formula  system  method  O Bader charge (ground state) [e]  net Bader charge of the core-ionized oxygen atom, core-hole charge included [e]
α-cristobalite SiO2(101) with 4.9 single silanols per nm²  surface O atom (bonded to H and Si, and to Nb of the adsorbate; donating an H bond to O; 0.2 Å below the adsorbate-free surface's top heavy atom) beside intact adsorbed NbCl5, coverage 0.61 per nm²  r2SCAN on r2SCAN+rVV10 geometries  -1.49  -0.93